Computed values

According to r²SCAN, V5Rh6Ga (space group Immm) has a density of states at the Fermi level of 0.42 per eV per atom.
According to r²SCAN, Pd7GaAs2Te2 (space group I4/mmm) has a density of states at the Fermi level of 0.29 per eV per atom.
According to r²SCAN, La2Rh2Sb (space group #71) has a density of states at the Fermi level of 0.45 per eV per atom.
At the r²SCAN level, Ge6Nb10P (space group #162) shows a density of states at the Fermi level of 0.51 per eV per atom.
At the r²SCAN level, InIrLa2 (space group #63) shows a density of states at the Fermi level of 0.60 per eV per atom.
According to r²SCAN, MgAgAu2Zn2 (space group P-3m1) has a density of states at the Fermi level of 0.24 per eV per atom.
At the r²SCAN+rVV10 level, AgBa4RhZn2 (space group #187) shows a density of states at the Fermi level of 0.68 per eV per atom.
At the r²SCAN level, La5Ag2Sn (space group I4/mcm) shows a density of states at the Fermi level of 1.00 per eV per atom.
At the r²SCAN level, AsS2SiY4 (space group #10) shows a density of states at the Fermi level of 0.21 per eV per atom.
According to r²SCAN, BiC2GeHf4 (space group #187) has a density of states at the Fermi level of 0.40 per eV per atom.
At the r²SCAN level, CrPt2Ta (space group #123) shows a density of states at the Fermi level of 0.92 per eV per atom.
At the r²SCAN level, ordered Zr0.1875Ti0.8125 (space group #38) shows a density of states at the Fermi level of 0.91 per eV per atom.
At the r²SCAN level, Al3Ni3ScZr2 (space group #38) shows a density of states at the Fermi level of 0.48 per eV per atom.
According to r²SCAN, AsNiSe (space group #198) has a density of states at the Fermi level of 0.52 per eV per atom.
According to r²SCAN, Al12CoFe (space group #38) has a density of states at the Fermi level of 0.33 per eV per atom.
At the r²SCAN level, Sc2TiPd9 (space group P4/mmm) shows a density of states at the Fermi level of 0.48 per eV per atom.
At the r²SCAN level, NiSc2Zn16 (space group #160) shows a density of states at the Fermi level of 0.37 per eV per atom.
According to r²SCAN+rVV10, LaTe3Ti (space group #12) has a density of states at the Fermi level of 0.23 per eV per atom.
According to r²SCAN+rVV10, BaLa3S4 (space group #194) has a density of states at the Fermi level of 0.48 per eV per atom.
According to r²SCAN, CrN3Zn2 (space group #36) has a density of states at the Fermi level of 0.16 per eV per atom.
According to r²SCAN, AlCaCu2Si (space group #44) has a density of states at the Fermi level of 0.37 per eV per atom.
At the r²SCAN level, CoRuS4 (space group #14) shows a density of states at the Fermi level of 0.18 per eV per atom.
At the r²SCAN level, MgPd2Y6 (space group #71) shows a density of states at the Fermi level of 0.93 per eV per atom.
At the r²SCAN level, La4Si2Sn5 (space group #10) shows a density of states at the Fermi level of 0.37 per eV per atom.